First-principles data

We ran r2SCAN on a Ga atom (bonded to 4 O; 3.90 Å from the defect) at an O vacancy holding one H (charge +1; as H on metal; the missing O was bonded to 3 Ga; nearest metals Ga at 2.0 Å, Ga at 2.0 Å, Ga at 2.2 Å, Ga at 3.1 Å and Ga at 3.3 Å) in amorphous Ga2O3 (remark: not checked against measurements; a learned potential made the glass; without the cell's charged background, about 0.2 eV higher per unit of positive charge; with the core hole its sign may differ) and found that its ΔEB(Ga 1s, initial state) with respect to the pristine-film Ga average is 0.41 eV and its initial-state Ga 1s core-level binding energy shift relative to the same atom in the defect-free structure is 0.47 eV.

When a substitutional ruthenium impurity at the titanium site in antiferrodistortive SrTiO3 (charge 0, spin 1, about C1 symmetry, nucleus: O with 1 Ti at 1.94 Å, 1 Ru at 1.99 Å and 4 Sr at 2.72 to 2.78 Å, 1.99 Å from the atom with the most spin) is calculated with DD-PBE0 on HSE06 geometries (remark: some of the distortion may be the host's own), the isotropic hyperfine interaction with the oxygen-17 nucleus is -0.55 MHz, the ¹⁷O anisotropic hfi parameter (A∥ − a)/2 is -4.19 MHz, the ¹⁷O CQ is -4.15 MHz and the integrated spin magnetization in the atom's Voronoi volume is 0.047 electrons.

When the surface reaction Al(CH3)3Cl_ads → Al(CH3)2Cl_ads + CH3_ads on NiAl(100), Al termination is calculated with harmonic transition-state theory on rev-vdW-DF2 (remark: this method missed its lab check on barriers; a bond is so stretched that an adsorbate may be little more than its pieces), the log10 of the forward rate constant in s⁻¹ at 200 °C is 11.6, the log10 of the forward rate constant in s⁻¹ at 300 °C is 11.7 and the log10 of the forward rate constant in s⁻¹ at 400 °C is 11.7.

When O + Hf(CH3O)4 → OH + Hf(CH3O)3(HCHO) (abstraction, gas phase) is calculated with transition-state theory with Eckart tunneling on ωB97M-V//ωB97X-D3(BJ) (remark: not checked against measurements; overstated, as the saddle lies below the reactants), the base-10 logarithm of the limiting high-pressure rate constant k∞ in cm³ molecule⁻¹ s⁻¹ at 100 °C is -10.0, the base-10 logarithm of the limiting high-pressure rate constant k∞ in cm³ molecule⁻¹ s⁻¹ at 200 °C is -10.2, the base-10 logarithm of the limiting high-pressure rate constant k∞ in cm³ molecule⁻¹ s⁻¹ at 300 °C is -10.3 and the base-10 logarithm of the limiting high-pressure rate constant k∞ in cm³ molecule⁻¹ s⁻¹ at 400 °C is -10.4.

When an aluminum monovacancy paired with a substitutional germanium impurity at the aluminum site in wurtzite AlN (charge +1, spin 3/2, about Cs symmetry, nucleus: Al with 4 N at 1.87 to 1.88 Å, 1.88 Å from the atom with the most spin, mean of 2 alike) is calculated with HSE06 (remark: the isotropic part lacks core polarization), the a_iso(²⁷Al) is -9.43 MHz and the ²⁷Al dipolar hyperfine coupling b (A∥ = a_iso + 2b) is 0.43 MHz.

When the aqueous cleavage of the Si-N bond of Si(OSiH3)(NH2)2-NHSiH3 (a cluster model of silicon oxynitride) by HO2⁻ (keeping its O-O bond) (3 further explicit waters, etchant at 1 mol/L, associative path) is calculated with ωB97M-V/SMD//B3LYP-D4 (remark: this method missed its lab check; in ωB97M-V/SMD it lies below a neighboring minimum, so is no barrier from that side), the Gibbs free energy of the second transition state (H transfer) relative to the separated reactants at 25 °C is 42.7 kJ/mol.

We ran r²SCAN on HSE06 geometries on a substitutional nitrogen impurity at the oxygen site paired with a substitutional aluminum impurity at the zirconium site in HfZrO4 [Pc, #7] (polar orthorhombic phase, Hf and Zr in alternate (001) planes, charge +1, spin 1/2, on the O site with 1 Hf and 2 Zr at a mean 2.11 Å, about C1 symmetry, nucleus: O with 1 N at 1.41 Å, 1 Zr at 2.16 Å and 1 Hf at 2.26 Å, 1.41 Å from the atom with the most spin) (remark: in a test radical the isotropic part was over 25% off the all-electron value) and found that its isotropic hyperfine interaction with the oxygen-17 nucleus is -18.1 MHz and its ¹⁷O anisotropic hfi parameter (A∥ − a)/2 is -18.2 MHz.

We ran binary-encounter-Bethe (BEB) theory on Hartree-Fock orbitals with an ωB97M-V threshold on gaseous GaH2Me (name: dihydrido(methyl)gallium) (remark: this method missed its lab check) and found that its σ_max (total electron-impact ionization) is 6.93 Å².

We ran HISS on interstitial hydrogen paired with an oxygen monovacancy in baddeleyite-type HfO2 (on the O site with 3 Hf neighbours at a mean 2.08 Å, net spin 1 μB at charge +2 and 0 μB at charge +1, in a metastable form at charge +2) (remark: one charge is never the lowest (negative U); the pair isn't bound at some charges; such values missed their lab check) and found that its Franck–Condon relaxation energy in charge state +2 after a vertical transition from charge state +1 is 0.98 eV, its S (q = +2, from the q = +1 geometry) is 30, its ħω_eff, charge state q = +2, along the +2/+1 configuration coordinate is 27 meV, its Franck–Condon relaxation energy in charge state +1 after a vertical transition from charge state +2 is 1.45 eV, its S (q = +1, from the q = +2 geometry) is 44 and its ħω_eff, charge state q = +1, along the +2/+1 configuration coordinate is 29 meV.

We ran HSE06-D3(BJ) on r²SCAN+rVV10 geometries on one H atom on free-standing monolayer h-BN with a 21.8° tilt boundary of pentagons and heptagons, with B-B bonds (the relaxed defect's two sides differ, and one is called the upper, where it lands from below) (remark: the gap may be that of the cell's other boundary) and found that its calculated Γ-point energy gap Eg in a supercell with 96 sheet atoms is 2.25 eV.

We ran r²SCAN on r²SCAN+rVV10 geometries on a surface Si atom (bonded to 3 Co and 2 Si, and to Cl of the adsorbate; level with the adsorbate-free surface's top heavy atom; one of 2 alike) beside intact adsorbed GaCl3 on Si-terminated bare CoSi2(111) surface (outermost trilayer Si-Co-Si) (coverage 0.91 per nm²) (remark: partly dissociated, with a bond stretched by over 18%; at best metastable, as a reacted form is lower) and found that its ground-state Bader charge of Si is 0.88 e and its atoms-in-molecules (AIM) charge on Si with the core vacancy present and its charge counted is -0.05 e.

When perovskite (BaZrO3)_8 containing 4 substitutional Sn at Zr positions (one quasi-random cell, stress-free, space group P2/m, pseudocubic axes a ≤ b ≤ c, single domain at 0 K and fixed strain) is calculated with LDA (remark: not checked against measurements; its symmetry isn't settled), the b-axis relative permittivity between −1 and +1 MV/cm is 29.3, the P(1 MV/cm) − P(0) along b is 2.51 μC cm⁻² and the energy storage density at 1 MV/cm along b is 1.25 J/cm³.

We ran HSE06 on r²SCAN geometries on cleavage on the (111) plane of GaP [F-43m] (with a stepped cut in a cell of 7.71 × 7.71 Å at 60°) (remark: not checked against measurements; may depend on the slab's thickness) and found that its relaxed cleavage energy (sum over both faces, most stable structure found in r2SCAN) is 2.25 J m⁻².

When a loss peak (mostly the umbrella of CH3 bonded to O) in the infrared difference spectrum (after less before, reacting groups only, field normal to the surface, 20 cm-1 line width) of the step OMe* → O* + CH3* (earlier: OMe is adsorbed alone) on bare Mo(110) surface (1.1 nm² cell) is calculated with r²SCAN+rVV10 (remark: such values missed their lab check in r2SCAN+rVV10; the product may have lower forms), the vibrational frequency in the harmonic approximation is 1442 cm-1.

When gaseous AlMe2(Me-amd) (name: (N,N'-dimethylacetamidinato)dimethylaluminium) is calculated with binary-encounter-Bethe (BEB) theory on G0W0 levels//ωB97X-D3(BJ) (remark: this method missed its lab check), the σ_max (total electron-impact ionization) is 25.5 Å².

When interstitial oxygen paired with a silicon-on-carbon antisite in 4H-SiC [P6_3mc, #186] (4H polytype, charge -1, spin 1/2, on the hexagonal site of C, about Cs symmetry, nucleus: O with 4 Si at 1.82 to 1.90 Å, part of the defect, 1.82 Å from the atom with the most spin) is calculated with PBEsol on HSE06 geometries (remark: this charge is never the stable one), the isotropic hyperfine interaction with the oxygen-17 nucleus is -68.1 MHz, the ¹⁷O anisotropic hfi parameter (A∥ − a)/2 is -21.4 MHz, the ¹⁷O CQ is -4.71 MHz and the integrated spin magnetization in the atom's Voronoi volume is 0.123 electrons.